Calculations on monoclinic LiSn (P2/m) (DFT-r2SCAN optimised structure, b0 < a0 < c0) with DFT-HSE06 yield a product ρλ of resistivity and mean free path (constant mean free path, from the conductivity's mean over directions) of 13.5 ×10⁻¹⁶ Ω m².